DFT (PBEsol) predicts that AlMoV2 (space group P4_2/mmc, no. 131) has a cell parameter a of 4.762 Å, a lattice parameter c of 4.920 Å, a crystal density of 6.692 g/cm3 and an average nearest-neighbor distance of 2.449 Å.

WC+SOC predicts that germanium(IV) selenide (space group P4_2/mnm, no. 136) has an electronic density of states near the Fermi level (within about 0.2 eV) of 0.483 states/eV per atom.

DFT (PBEsol) predicts that IrMoZrHf (space group P4mm, no. 99) has an average volume per atom of 17.5 Å³/atom.

AM05 gives A15 AuTi3 (remark: doubtful: it includes the strain energy of another functional's geometry) an enthalpy of formation of -0.39 eV per atom.

DFT (r2SCAN) gives Be2CdS2Se (space group Imm2, no. 44) (uniaxial [100] strain of +0.8%) a cell parameter a of 3.679 Å, a b lattice parameter of 11.31 Å, a lattice parameter c of 5.305 Å, a crystal density of 4.117 g/cm3, an average nearest-neighbor distance of 2.200 Å and a minimum distance from Se to its nearest neighbors of 2.241 Å.

HSE06+D3(BJ) predicts that Cr3S2 (space group I4/mmm) has a K0 of 112 GPa.

DFT (PBEsol) predicts that ordered Mo0.25W0.75 (space group P4/mmm, no. 123) has an average volume per atom of 15.6 Å³/atom.

DFT (PBEsol) gives Bi2TlIn (space group I-42d, no. 122) (remark: without LO-TO splitting) an ω_max(Γ) of 138 cm-1.

PET-OMat-S (machine-learned potential) predicts that RuCoNi2Si8 (space group P4/mmm) has an elastic constant C44 of 63.88 GPa, a Hill-averaged Poisson ratio of 0.362, a polycrystalline longitudinal elastic wave velocity vl of 6.619 km s⁻¹, a polycrystalline shear wave velocity of 3.081 km s⁻¹ and a Debye temperature (elastic) of 432.2 K.

MACE-MPA-0 (machine-learned potential) predicts that NiPtW2 (space group Pmm2, no. 25) has a K0 of 300 GPa.

SCAN predicts that InAgNiMg (space group F-43m, no. 216) has an electronic density of states near the Fermi level (within about 0.2 eV) of 0.373 states/eV per atom and an average vF of 8.974 10⁵ m/s.

hybrid DFT (HSE06) predicts that AgLuFr2Br6 (space group Fm-3m, no. 225) (uniaxial [110] strain of +1.5%) has a theoretical VBM–CBM gap of 4.24 eV.

DFT (PBEsol) predicts that ordered PbS0.2Se0.6Te0.2 (space group R3m, no. 160) has an average volume per atom of 28.8 Å³/atom.

SevenNet-l3i5 (machine-learned potential) predicts that Mo3Ta2Ti (space group Cmm2, no. 35) has an enthalpy of formation of -0.07 eV per atom.

Measurements on MgAl2O4 (spinel, Fd-3m) find a refractive index of 1.719 (at 589 nm, artificial). HSE06+BSE predicts that CaTi2O4-type magnesium aluminium oxide has a refractive index at 589 nm including excitonic effects of 1.792.

r2SCAN+rVV10 gives 4H-SnS2 (space group P63mc) an average volume per atom of 23.1 Å³/atom.

HSE12 predicts that CoCu2 (space group P-3m1, no. 164) (remark: doubtful) has a lowest zone-centre optic mode frequency (negative when imaginary) of 65.43 cm-1.

hybrid DFT (HSE06) gives Au4AgBa2Sb3 (space group P-4m2, no. 115) an enthalpy of formation of -0.63 eV per atom.

hybrid DFT (HSE06) gives MoSi2 (space group P4/mmm) an electronic density of states near the Fermi level (within about 0.2 eV) of 0.291 states/eV per atom and an average vF of 4.113 10⁵ m/s.

WC predicts that AgRbS (space group P-6m2, no. 187) has a theoretical VBM–CBM gap of 0.17 eV.

SevenNet-l3i5 (machine-learned potential) gives RhSrCl6 (space group R-3m, no. 166) (remark: doubtful: it relaxed to a cell whose proportions differ from the given one's by over 8%; without LO-TO splitting) an ω_max(Γ) of 295 cm-1.

DFT (r2SCAN) gives Ba5Au2O8 (space group I4/mmm) a cell parameter a of 8.662 Å, a lattice parameter c of 7.010 Å, a crystal density of 7.631 g/cm3 and an average nearest-neighbor distance of 2.269 Å.

WC gives Hf2GeN (space group P6_3/mmc, no. 194) an electronic density of states near the Fermi level (within about 0.2 eV) of 0.356 states/eV per atom.

DFT (r2SCAN) predicts that ordered CdGeAs0.5P1.5 (space group C2, no. 5) (uniaxial [100] strain of +2%) (remark: without LO-TO splitting) has an ω_max(Γ) of 365 cm-1.